Calculated properties

According to r²SCAN, a neutral O vacancy (site 4 of 4) in SrGa4O7 [Pmn21] (48-atom cell) has an average nearest-neighbor outward relaxation at the defect site of -0.234 Å and a largest atomic shift in the host crystal of 0.270 Å.
At the r²SCAN level, a W$_{\mathrm{V}}$ center in rutile VO$_2$ [P4$_2$/mnm] (25% W-doped) shows an electronic density of states near the Fermi level (within about 0.4 eV) of 0.360 states/eV per atom, a spin polarization near E$_F$ of 98.79 %, a total spin magnetic moment of the cell of 5 Bohr magnetons and a highest spin magnetic moment among all atomic sites of 1.683 Bohr magnetons.
At the TASK level, a (100) film of IrCu (about 11 Å thick ({111} on the underlying cubic axes)) shows an E$_{vac}$ − E$_F$ of 4.8 eV.
According to r²SCAN, VZnO$_3$ (100) [Pnma] (10.2 Å thin film) has a magnetic moment of 0.2 μB per atom.
At the r²SCAN+rVV10 level, a Ni$_{\mathrm{Fe}}$ center (site 1 of 2) in Fe$_3$O$_4$ [Amm2] (1 out of 18) shows an electronic density of states near the Fermi level (within about 0.4 eV) of 0.253 states/eV per atom, a spin polarization near E$_F$ of -1.42 %, a total spin magnetic moment of the cell of 2.007 Bohr magnetons and a highest spin magnetic moment among all atomic sites of 3.909 Bohr magnetons.
At the HSE level, a neutral Nb vacancy in NbSiC2 [Pmn21] (32-atom cell, from the pure elements) (remark: doubtful: it includes the strain energy of another functional's geometry) shows an E$_{form}$ of 2.6 eV.
According to GGA-PBEsol, Ni$_2$PtMo [I4/mmm] (remark: without LO-TO splitting) has a highest phonon wavenumber at q = 0 (without LO–TO splitting) of 244 cm-1.
At the r²SCAN level, OsRuSe$_4$ [P2/m] shows a cell parameter a of 4.897 Å, a lattice parameter b of 3.784 Å and a unit-cell parameter c of 5.984 Å.
At the MS0 level, Ti3AuN [Cmcm] shows an electronic density of states near the Fermi level (within about 0.4 eV) of 0.683 states/eV per atom.
According to GGA-PBEsol, a B$_{\mathrm{i}}^{0}$ center in Sc$_4$Si$_3$ [I$\bar{4}$3d] (28-atom host supercell, Si-rich regime) has an E$_{form}$ of 0.9 eV.
At the r²SCAN+rVV10 level, MoGeO$_2$ [R$\bar{3}$m] shows a formation energy from the elements of -1.3 eV per atom.
According to HSE, the (100) surface of ZnTa2O6 [Imm2] (11.3 Å film) has a valence band maximum below the vacuum level of 7.9 eV.